ωB97M-V/C-PCM//B3LYP-D4 run on NH3-mediated hydrolytic cleavage of the Si–Si bond of the silicon model cluster SiF3-SiH3 in water, 3 further explicit waters, etchant at 1 mol/L, associative path (remark: this method missed its lab check) finished: Gibbs free energy barrier at 25 °C (largest rise from the reactants or any preceding minimum) = 73.9 kJ mol⁻¹, log10(k_Eyring/s⁻¹) per bond at 25 °C with 1 mol/L etchant = -0.1
LAK on r2SCAN geometries run on amorphous InGaO_x (In/Ga = 3/1), O atom (bonded to 1 In and 2 Ga at 1.80 to 2.09 Å), defect-free, quenched sample 7 (remark: such values missed their lab check; a learned potential made the glass) finished: ¹⁷O QCC (C_Q) = 3.60 MHz